Calculated properties

Ga$_{5}$ZnSc$_{6}$ (space group Cmmm) / r²SCAN / mean Bader basin volume (Sc): 12.2 Å³ / mean Bader basin volume (Zn): 22.3 Å³ / mean Bader basin volume (Ga): 25.4 Å³
NaCaLuH6 (space group P-6) / r²SCAN / bulk over shear modulus: 1.29 / longitudinal sound speed: 5.04 km/s / transverse sound speed: 3.12 km/s / mean sound speed: 3.44 km/s / Debye temperature: 464 K / minimum lattice thermal conductivity: 1.3 W/(m K)